Computed values

At the BEEF-vdW level, Ni4ScLa in P6/mmm, #191 shows a net magnetic moment μ of 0.03 μ_B/atom.
At the r2SCAN level, aluminum incorporated on the titanium sublattice (AlTi) in ilmenite nickel titanium oxide (on 1 of 8 sublattice sites) (remark: not the ground state) shows a total magnetization of the cell of 15 Bohr magnetons and a maximum site-projected spin moment of 1.634 Bohr magnetons.
According to BEEF-vdW, the (11-20) surface of Ba2Rh in P-3m1 (6.6 Å film) has a N(E) within ~0.2 eV of EF of 0.891 states/eV per atom.
According to HSE06, the (1 0 0) AlScGe surface in P4/nmm, #129 (15.4 Å thick layer) (remark: doubtful: it includes the strain energy of another functional's geometry) has a surface energy γ of 1.19 J m-2.
According to optPBE-vdW, RuNaF6 in C2, #5 has a maximum site-projected spin moment of 2.080 Bohr magnetons.
According to r²SCAN+SOC, tantalum incorporated on the zirconium sublattice (TaZr) (site 1 of 2) in ordered Hf0.2Zr0.8C in C2/m, #12 (on 1 of 12 sublattice sites) has a N(E) within ~0.4 eV of EF of 0.144 states/eV per atom.
At the r2SCAN level, the (0 0 1) 3C-IrSrO3 surface (5.5 Å thick layer) shows a N(E) within ~0.2 eV of EF of 0.652 states/eV per atom.
According to MACE-MPA-0 (machine-learned potential), the (100) surface of SrCuO2 in Cmcm (3.6 Å film) has a surface energy γ of 0.67 J m-2.
According to r2SCAN, chlorine incorporated on the selenium sublattice (ClSe) (4-fold site) in Ti3Se4 in P63/m, #176 (on 1 of 16 sublattice sites) has a length of lattice vector a of 9.872 Å, a length of lattice vector c of 3.581 Å, a mean dopant–neighbour distance over the 4 closest atoms of 2.597 Å and a relative change in volume per atom of -0.331 %.
According to PBEsol, InRh2Np2 in P4/mbm, #127 has a net magnetic moment μ of 1.36 μ_B/atom.
At the r2SCAN level, Cd substituting for Cu in Cu2ZnBr4 in P-42m (1 in 8) shows a total magnetization of the cell of 0.932 Bohr magnetons and a maximum site-projected spin moment of 0.282 Bohr magnetons.
According to r2SCAN, the (0 0 1) RhTa surface in P4/nmm, #129 (11.9 Å thick layer) has a mean nearest-neighbour (NN) spacing of 2.593 Å, a distance between the top and bottom atomic planes of the slab of 9.876 Å and a smallest interatomic separation of 2.512 Å.
At the BEEF-vdW level, Ti3Se4STe in Cm shows a computed bandgap of 0.00 eV.
According to v2-sregTM, platinum incorporated on the germanium sublattice (PtGe) in D03 Fe3Ge (on 1 of 8 sublattice sites) has a N(E) within ~0.4 eV of EF of 0.879 states/eV per atom, a spin polarization near the Fermi level of -39.93 % and a maximum site-projected spin moment of 2.529 Bohr magnetons.
At the HSE06 level, neutral antisite lanthanum on the platinum sublattice (LaPt) (site 4 of 4) in Pt8La3Ca in R3m, #160 (simulation box of 48 atoms) shows a N(E) within ~0.4 eV of EF of 0.383 states/eV per atom.
According to MACE-MPA-0+D3(BJ) (machine-learned potential), SnZnAgNaS4 in I-4, #82 has a volume of 23.5 Å³ per atom.